DFT results

Within DFT-r2SCAN, Fe2P (space group I4/mcm) is found to have a density of 7.022 g/cm^3, a mean distance to the closest neighbouring atom of 2.311 Å, a unit-cell parameter a of 5.298 Å, a c-axis length of 4.809 Å and a mean distance between the phosphorus site and the 10 closest atoms of 2.330 Å. As measured, Fe2P (Fe2P type, P-62m) has a density of 6.77 g/cm³.

Within DFT-PBEsol, Ti2N (space group R-3m) is found to have a density of 4.982 g/cm^3, a mean distance to the closest neighbouring atom of 2.057 Å, a unit-cell parameter a of 2.991 Å, a c-axis length of 14.17 Å and a mean distance between the titanium site and the 3 closest atoms of 2.057 Å. In experiments on Ti2N (P42/mnm), the density is 4.913 g/cm³ (X-ray density).

ZnLa2 (space group P4/mmm) was studied in DFT-r2SCAN, where its density equals 6.329 g/cm^3, its mean distance to the closest neighbouring atom equals 3.306 Å, its unit-cell parameter a equals 3.793 Å, its c-axis length equals 12.52 Å and its mean distance between the zinc site and the 12 closest atoms equals 3.420 Å.

Within DFT-r2SCAN, rock-salt BaO (-1.2% biaxial strain parallel to (001)) is found to have a density of 6.067 g/cm^3, a mean distance to the closest neighbouring atom of 2.739 Å, a shortest center-to-vertex distance in the O coordination polyhedron of 2.739 Å, a maximum first-shell O–neighbour separation r_max of 2.797 Å and a lattice strain perpendicular to the (001) planes of 0.903 %. Experimentally, unstrained BaO (cubic, Fm-3m) has a density of 5.992 g/cm³ (single crystal, 298 K).

Within DFT-r2SCAN, WCuAl2 (space group P4/mmm) is found to have a density of 8.979 g/cm^3, a mean distance to the closest neighbouring atom of 2.669 Å, a unit-cell parameter a of 3.925 Å, a c-axis length of 3.616 Å and a mean distance between the tungsten site and the 12 closest atoms of 2.704 Å.

PdPt (space group C2/m) was studied in DFT-r2SCAN, where its density equals 16.61 g/cm^3, its mean distance to the closest neighbouring atom equals 2.752 Å, its unit-cell parameter a equals 9.186 Å, its length of lattice vector b equals 2.766 Å, its c-axis length equals 4.818 Å and its angle between the a and c axes of the conventional cell equals 100.1 deg.

SrIr2Zn (space group R-3m) was studied in DFT-r2SCAN, where its density equals 9.795 g/cm^3, its mean distance to the closest neighbouring atom equals 2.636 Å, its unit-cell parameter a equals 4.414 Å, its c-axis length equals 16.20 Å and its mean distance between the iridium site and the 7 closest atoms equals 2.610 Å.

Within DFT-r2SCAN, Au2In (space group Fd-3m) is found to have a density of 13.81 g/cm^3, a mean distance to the closest neighbouring atom of 2.946 Å, a unit-cell parameter a of 7.879 Å and a mean distance between the gold site and the 6 closest atoms of 2.786 Å.